1. AuSe3 in Pnma, #62: r2SCAN+rVV10 mean Bader basin volume (Au) 25.0 Å³, mean Bader basin volume (Se) 27.6 Å³
2. AuSO4 in C2/c: r2SCAN mean Bader basin volume (Au) 21.4 Å³, mean Bader basin volume (S) 3.5 Å³, mean Bader basin volume (O) 15.3 Å³
3. MoPt2GeSi2 in Pmc21, #26: r2SCAN mean Bader basin volume (Mo) 14.7 Å³, mean Bader basin volume (Pt) 19.1 Å³, mean Bader basin volume (Ge) 13.4 Å³, mean Bader basin volume (Si) 12.2 Å³
4. Ba2InAl in Imm2: r2SCAN mean Bader basin volume (Ba) 31.8 Å³, mean Bader basin volume (In) 43.8 Å³, mean Bader basin volume (Al) 34.6 Å³